Calculated properties

r²SCAN+rVV10 run on bare (111)B face of InAs reconstructed with 2×2 periodicity, neutral C atom on As's site, A = 1.92 nm² per surface cell finished: mean length of the C atom's bonds to the host (in an adatom's place) = 1.92 Å, mean length of the C atom's bonds to the host (in the top atomic layer (a site that bears an adatom)) = 2.18 Å, mean bond length of C to its host neighbors at a threefold site in the outermost layer = 2.18 Å, mean C–host bond length d_avg at a site in the third atomic layer = 2.20 Å, mean C-host bond length, fifth atomic layer = 2.23 Å